Simulation summary

gas-phase dissociation InMe2(SiMe3) → InMe(SiMe3) + CH3
functional: PBE0-D3(BJ)//ωB97X-D3(BJ)
remark: not checked against measurements
energy required to break the bond at T = 0 K: 2.55 eV

vapor-phase HC₃N splitting into neutral NCC and CH fragments, parent molecule: cyanoacetylene
functional: r2SCAN-D4//ωB97X-D3(BJ)
remark: not checked against measurements
energy required to break the bond at T = 0 K: 9.28 eV

gas-phase dissociation n-C5H12 → CH3CH2CHCH2CH3 + H, parent molecule: pentane
functional: ωB97M-V//ωB97X-D3(BJ)
remark: not checked against measurements
energy required to break the bond at T = 0 K: 4.16 eV

the gas-phase dissociation SiF2(NEtMe) → SiF(NEtMe) + F
functional: CCSD(T)//ωB97X-D3(BJ)
remark: not checked against measurements
energy required to break the bond at T = 0 K: 4.46 eV

removal of one fluorine atom from an isolated SiFBrI₂ molecule to leave SiBrI₂
functional: PBE0-D3(BJ)//ωB97X-D3(BJ)
remark: not checked against measurements
energy required to break the bond at T = 0 K: 5.95 eV

the gas-phase dissociation BH(OH)2 → BH(OH) + OH
functional: r2SCAN-D4//ωB97X-D3(BJ)
remark: not checked against measurements
energy required to break the bond at T = 0 K: 6.13 eV

the gas-phase dissociation RhCl(PF3) → Rh(PF3) + Cl
functional: r2SCAN-D4//ωB97X-D3(BJ)
remark: not checked against measurements; a ground state's spin is unsure
energy required to break the bond at T = 0 K: 3.39 eV

gas-phase dissociation Htfac → tfac + H, parent molecule: trifluoroacetylacetone (enol), tfac: the neutral radical of the trifluoroacetylacetonato ligand
functional: B2GP-PLYP-D3(BJ)//ωB97X-D3(BJ)
remark: not checked against measurements
energy required to break the bond at T = 0 K: 4.10 eV

the gas-phase dissociation Bi(vinyl)3 → Bi(vinyl)2 + C2H3
functional: r2SCAN-D4//ωB97X-D3(BJ)
remark: not checked against measurements
energy required to break the bond at T = 0 K: 2.13 eV

the gas-phase dissociation W(O)Me2 → W(O)Me + CH3
functional: B2GP-PLYP-D3(BJ)//ωB97X-D3(BJ)
remark: not checked against measurements; a ground state's spin is unsure
energy required to break the bond at T = 0 K: 3.29 eV

gas-phase dissociation ZrCp(NH2)3 → ZrCp(NH2)2 + NH2
functional: PBE0-D3(BJ)//ωB97X-D3(BJ)
remark: not checked against measurements
energy required to break the bond at T = 0 K: 3.89 eV

gas-phase dissociation AlCl(OMe) → Al(OMe) + Cl
functional: PBE0-D3(BJ)//ωB97X-D3(BJ)
remark: not checked against measurements
energy required to break the bond at T = 0 K: 3.06 eV

gas-phase dissociation InPhCl2 → InPhCl + Cl
functional: ωB97M-V//ωB97X-D3(BJ)
remark: not checked against measurements
energy required to break the bond at T = 0 K: 3.99 eV

the gas-phase dissociation ZnHEt → ZnEt + H
functional: CCSD(T)//ωB97X-D3(BJ)
remark: not checked against measurements
energy required to break the bond at T = 0 K: 3.34 eV

the gas-phase dissociation SbBr3 → SbBr2 + Br
functional: r2SCAN-D4//ωB97X-D3(BJ)
remark: not checked against measurements
energy required to break the bond at T = 0 K: 2.79 eV

the gas-phase dissociation SnOBr → SnO + Br
functional: r2SCAN-D4//ωB97X-D3(BJ)
remark: not checked against measurements
energy required to break the bond at T = 0 K: 1.60 eV

removal of one chlorine atom from an isolated SnCl₃(NCO) molecule to leave SnCl₂(NCO)
functional: r2SCAN-D4//ωB97X-D3(BJ)
remark: not checked against measurements
energy required to break the bond at T = 0 K: 3.48 eV

gas-phase dissociation TiCl3(SMe) → TiCl2(SMe) + Cl
functional: PBE0-D3(BJ)//ωB97X-D3(BJ)
remark: not checked against measurements
energy required to break the bond at T = 0 K: 3.98 eV

gas-phase dissociation BMe(NH3) → BMe + NH3
functional: B2GP-PLYP-D3(BJ)//ωB97X-D3(BJ)
remark: not checked against measurements
energy required to break the bond at T = 0 K: 0.33 eV

the gas-phase dissociation Ti(C5Me5)(OMe) → Ti(C5Me5) + OCH3
functional: ωB97M-V//ωB97X-D3(BJ)
remark: not checked against measurements; a ground state's spin is unsure
energy required to break the bond at T = 0 K: 4.98 eV

removal of one hydrogen atom from an isolated NbH₂ molecule to leave NbH
functional: B2GP-PLYP-D3(BJ)//ωB97X-D3(BJ)
remark: not checked against measurements
energy required to break the bond at T = 0 K: 2.65 eV

gas-phase dissociation As(tBu)Cl2 → As(tBu)Cl + Cl
functional: B2GP-PLYP-D3(BJ)//ωB97X-D3(BJ)
remark: not checked against measurements
energy required to break the bond at T = 0 K: 3.31 eV

gas-phase dissociation HfCpBr3 → HfBr3 + Cp
functional: ωB97M-V//ωB97X-D3(BJ)
remark: not checked against measurements
energy required to break the bond at T = 0 K: 4.59 eV

gas-phase dissociation Zr(OiPr)3 → Zr(OiPr)2 + OiPr
functional: ωB97M-V//ωB97X-D3(BJ)
remark: not checked against measurements; a ground state's spin is unsure; spin-contaminated
energy required to break the bond at T = 0 K: 5.19 eV

the gas-phase dissociation GeMe2Cl2 → GeMeCl2 + CH3
functional: r2SCAN-D4//ωB97X-D3(BJ)
remark: not checked against measurements
energy required to break the bond at T = 0 K: 3.08 eV

removal of one oxygen atom from an isolated CrO₂Br molecule to leave CrOBr
functional: CCSD(T)//ωB97X-D3(BJ)
remark: not checked against measurements; some of this molecule's thresholds have a large triples correction; spin-contaminated
energy required to break the bond at T = 0 K: 4.79 eV

removal of one oxygen atom from an isolated ReOCl₃ molecule to leave ReCl₃
functional: B2GP-PLYP-D3(BJ)//ωB97X-D3(BJ)
remark: not checked against measurements
energy required to break the bond at T = 0 K: 6.60 eV

gas-phase dissociation MoCl2(NCMe)2 → MoCl2(NCMe) + MeCN, NCMe: acetonitrile
functional: B2GP-PLYP-D3(BJ)//ωB97X-D3(BJ)
remark: not checked against measurements
energy required to break the bond at T = 0 K: 0.64 eV

gas-phase dissociation AcOEt → OAc + C2H5, parent molecule: ethyl acetate
functional: B2GP-PLYP-D3(BJ)//ωB97X-D3(BJ)
remark: not checked against measurements
energy required to break the bond at T = 0 K: 3.67 eV

gas-phase dissociation PhNHMe → Ph + NHMe, parent molecule: N-methylaniline
functional: r2SCAN-D4//ωB97X-D3(BJ)
remark: not checked against measurements
energy required to break the bond at T = 0 K: 3.97 eV

the gas-phase dissociation MgH(NH2) → MgH + NH2
functional: r2SCAN-D4//ωB97X-D3(BJ)
remark: not checked against measurements
energy required to break the bond at T = 0 K: 3.37 eV

gas-phase dissociation Hthd → thd + H, parent molecule: 2,2,6,6-tetramethyl-3,5-heptanedione (enol), thd: the neutral radical of the 2,2,6,6-tetramethyl-3,5-heptanedionato ligand
functional: ωB97M-V//ωB97X-D3(BJ)
remark: not checked against measurements
energy required to break the bond at T = 0 K: 4.16 eV